First-principles data

Ca$_2$GeP$_2$ (space group Cmc2$_1$)
functional: hybrid DFT (HSE06)
computed lowest direct bandgap: 1.108 eV
hole eff. mass (directional harmonic avg.): 0.276 m₀

MoNbHf$_4$C$_4$N$_2$ (space group C2)
functional: optB88-vdW
remark: doubtful: it includes the strain energy of another functional's geometry
energy relative to the composition-weighted average of Hf$_4$NbMoN$_6$ and Hf$_4$NbMoC$_6$ in their Amm2 forms: -2.089 meV/atom

RuCu4Al10 (space group I4/mmm), Cd substituting for Al (site 1 of 3), 1 in 20
functional: DFT (PBEsol)
energy of substitution: 0.70 eV

Pd$_3$RhGe$_4$ (space group Pm), neutral missing Pd atom (VPd) (site 3 of 3), supercell of 32 atoms
functional: DFT (r2SCAN)
D(E) averaged from about 0.4 eV below to about 0.4 eV above E$_F$: 0.276 states/eV per atom

Nb2Co3Cu (space group Ama2), (010) surface, 8.2 Å film
functional: DFT (PBEsol)
magnetic moment per atom: 0.04 μB per atom

Co2Ni3Pt5Cu6 (space group P1)
functional: DFT (PBEsol)
magnetic moment per atom: 0.33 μB per atom

PtIr$_5$Sc$_6$(010) slab (space group Cmmm), film 19.9 angstroms in thickness
functional: hybrid DFT (HSE06)
remark: doubtful: it includes the strain energy of another functional's geometry
surface energy γ: 2.22 J m-2

CuAg$_6$ (space group Immm)
functional: EAM (force field)
atomic volume: 16.5 Å^3/atom

Ga$_3$SeS$_2$ (space group Cm), two-dimensional (2D) nanosheet, 2-layer stack
functional: TM
remark: doubtful
ionization potential (IP): 5.60 eV

SiC (space group P3m1), N substitutional on C (NC) (site 5 of 5), sublattice concentration 1/20
functional: PET-OMAD-S+D3(BJ) (machine-learned potential)
energy of substitution: -1.56 eV

TiZr$_2$C$_3$ (space group I4/mmm), vanadium substitutional on Ti, sublattice concentration 1/5
functional: DFT (r2SCAN)
D(E) averaged from about 0.4 eV below to about 0.4 eV above E$_F$: 0.182 states/eV per atom

Ta5Pt (space group Cmmm)
functional: DFT (PBEsol)
atomic volume: 17.1 Å^3/atom